[r2SCAN+rVV10] freestanding (100)-oriented tetragonal Hf0.5Zr0.5O2 (P42/nmc) thin film with a thickness of 8 cation layers, indices based on a 3.6 × 3.6 × 5.2 Å unit cell, alternating Hf/Zr layers, 1 extra O (peroxo) per 37 Å² on each side (remark: not checked against measurements): bulk energy of the parent phase with respect to monoclinic P21/c bulk = 94.5 meV per cation